Computed values

CrInMnS$_4$ (space group No. 74) | r2SCAN meta-GGA | ΔE$_f$: -0.98 eV/atom
K₂TiSiO₅ (space group Cmc2₁) | r2SCAN meta-GGA | ΔE$_f$: -2.80 eV/atom
MnRbCl$_3$ (space group No. 74) | r2SCAN+U | ΔE$_f$: -1.88 eV/atom [measured: MnRbCl3 (hexagonal, hexagonal BaTiO3 type, P63/mmc): formation enthalpy -224.7 kcal/mol (298 K, solution calorimetry)]
CsI$_3$ (space group No. 62) | r2SCAN+rVV10 | ΔE$_f$: -0.95 eV/atom [measured: formation enthalpy -361 kJ/mol (orthorhombic)]
(C$_4$H$_4$N$_2$)(Br$_2$) (space group No. 12) | r2SCAN+D4 | ΔE$_f$: 0.03 eV/atom
PdFe (space group No. 65) | r2SCAN meta-GGA | ΔE$_f$: -0.10 eV/atom
PtCa (space group No. 216) | DFT (PBE) | ΔE$_f$: -0.24 eV/atom
WTaK$_2$O$_6$ (space group No. 139) | r2SCAN meta-GGA | ΔE$_f$: -2.62 eV/atom
Be$_3$Cr$_2$Mg (space group No. 194) | r2SCAN meta-GGA | ΔE$_f$: 0.08 eV/atom
Nb$_2$Hf$_4$O$_{13}$ (space group No. 1) | r2SCAN+rVV10 | ΔE$_f$: -3.39 eV/atom
ScZnCsSe$_3$ (space group No. 63) | r2SCAN+rVV10 | ΔE$_f$: -1.56 eV/atom
CrMnS$_2$Cl (space group No. 62) | r2SCAN meta-GGA | ΔE$_f$: -1.18 eV/atom